InHf (space group No. 63), (010) facet by r2SCAN → surface energy per unit area 1.06 J/m2